First-principles data

compound & symmetry & system & method & DOS within ~0.2 eV of EF [states/eV per atom] \\
\hline
Cu7Ag2 & P-31m & at the lattice parameters of Ni2Cu7 & PBEsol+SOC & 0.258 \\